Computed values

Q: What does PBEsol give for B2 ScZn?
A: The average DOS within approximately ±0.2 eV of the Fermi level is 0.960 states/eV per atom and the Fermi-surface average of v_F is 3.355 10⁵ m/s.

Task: estimate the PBEsol result for the (110) surface of Fe4CoPd2Ni (P4mm) (7.5 Å film).
Answer: average DOS within approximately ±0.2 eV of the Fermi level 0.980 states/eV per atom, near-E_F spin polarization -62.74 % and highest spin magnetic moment among all atomic sites 3.191 μ_B